Task: estimate the r²SCAN result for monoclinic Rb4Sc14Se14S7 (#12).
Answer: formation energy -2.0 eV atom⁻¹

Q: What does r²SCAN give for orthorhombic SmScSeS2 (#33)?
A: The formation energy is -2.2 eV atom⁻¹.

Q: What does HSE give for tetragonal Sr2Ag2SeSF2 (#99)?
A: The formation energy is -2.2 eV atom⁻¹.

Task: estimate the r²SCAN+U+rVV10 result for monoclinic Cs2Cu3O4 (#12).
Answer: formation energy -1.0 eV atom⁻¹

Task: estimate the HSE result for hexagonal Be4SeS3 (#186).
Answer: formation energy -1.1 eV atom⁻¹

Q: What does r²SCAN+rVV10 give for CaNiHf2O7 (Cmcm)?
A: The formation energy is -3.0 eV atom⁻¹.

Task: estimate the r²SCAN result for PaCo4Te (R3m).
Answer: formation energy 0.0 eV atom⁻¹

Task: estimate the HSE result for Ba2AlTaO6 (P63mc).
Answer: formation energy -3.1 eV atom⁻¹

Task: estimate the r²SCAN+U+rVV10 result for monoclinic Ni5Mo7O26 (#3).
Answer: formation energy -1.7 eV atom⁻¹

Q: What does GGA-PBEsol give for tetragonal CoNb2O3 (#123)?
A: The formation energy is -1.8 eV atom⁻¹.

Task: estimate the r²SCAN+rVV10 result for K2SmP2S7 (C2).
Answer: formation energy -1.2 eV atom⁻¹

Q: What does B3LYP give for triclinic Bi7AlSi8O28 (#1)?
A: The formation energy is -2.3 eV atom⁻¹.

Task: estimate the HSE result for AgBi12Ga11O48 (Cmmm).
Answer: formation energy -1.1 eV atom⁻¹

Q: What does PBE0 give for cubic Li3LaN2 (#206)?
A: The formation energy is -0.7 eV atom⁻¹.

Task: estimate the HSE result for triclinic NaMgAl3N4 (#2).
Answer: formation energy -1.1 eV atom⁻¹

Task: estimate the r²SCAN result for tetragonal Cs2AgScI6 (#87).
Answer: formation energy -1.4 eV atom⁻¹